Calculated properties

| crystal | case | functional | remark | result |
|---|---|---|---|---|
| an N dangling bond (backed by two Si) with added F near the interface of Si3N4 on the polar faces of Al0.25Ga0.75N | 4.6 Å into the amorphous Si3N4 from interface 2, the N face, (000-1), of Al0.25Ga0.75N against Si3N4 | DFT-r2SCAN | one site in one model; a lower structure may be missing; the passivant doesn't stay bonded at the defect; the defect moves or rebonds away from this site; a nearby site is lower; a lower state of another sort isn't counted; the same calculation in HSE06 missed its lab check | E_t − E_v (0/-1), Al0.25Ga0.75N 1.23 eV |
| an N dangling bond (backed by three Ga) with added F near the interface of SiO2 on the polar faces of Al0.25Ga0.75N | 1.1 Å into the Al0.25Ga0.75N from interface 2, the N face, (000-1), of Al0.25Ga0.75N against SiO2 | TASK | one site in one model; a lower structure may be missing; the passivant doesn't stay bonded at the defect; the defect moves or rebonds away from this site; a nearby site is lower; a lower state of another sort isn't counted; the same calculation in HSE06 missed its lab check | E_t − E_v (0/-1), Al0.25Ga0.75N 0.70 eV |
| interstitial H near the interface of Al2O3 on Al0.25Ga0.75N(0001) | 4.6 Å into the amorphous Al2O3 from interface 2, the N face, (000-1), of Al0.25Ga0.75N against Al2O3, bonded to 1 O at charge +1, bonded to 1 Al at charge -1 | HISS | one site in one model; one charge is only metastable; its depth differs with its charge; the same calculation in HSE06 missed its lab check | E_t − E_v (+1/0), Al0.25Ga0.75N 5.45 eV |